Computed values

PET-OMat-S (machine-learned potential) run on Zr₂NiIr₃ (R-3m) (remark: doubtful: the cell and its end members may not have kept one structure) finished: energy of mixing from ZrNi2 and ZrIr2 in the Fd-3m structure = -56.76 meV/atom
mBEEF run on ZrNiIr (Imma) (remark: doubtful: the cell and its end members may not have kept one structure) finished: energy of mixing from ZrNi2 and ZrIr2 in the Fd-3m structure = -95.86 meV/atom
r²SCAN+rVV10 run on Zr₂Ni₃Ir (R-3m) (remark: doubtful: it includes the strain energy of another functional's geometry) finished: energy of mixing from ZrNi2 and ZrIr2 in the Fd-3m structure = -84.36 meV/atom